Within r²SCAN+rVV10, the reaction B-O-H* + Hf(NMe2)4 → B-O-Hf(NMe2)3* + HNMe2 (next cycle's ligand exchange; following O-H* + BCl3 → O-BCl2* + HCl and then O-BCl2* + H2O → O-BCl(OH)* + HCl and then O-BCl(OH)* + H2O → O-B(OH)2* + HCl; the grafted B is bonded to one O of the surface) on α-cristobalite SiO2(101) with 4.9 single silanols per nm² (1.63 nm² cell) is found to have a net Bader charge of the reacting O atom at the saddle point of -1.46 e, a net Bader charge of the reacting H atom at the saddle point of 0.55 e, a net Bader charge of the reacting Hf atom at the saddle point of 2.47 e and a net Bader charge of the reacting N atom at the saddle point of -1.26 e.